Calculated properties

DFT (PBEsol) gives MgN3SrV (space group No. 4) a mass per unit volume of 4.00 g cm⁻³.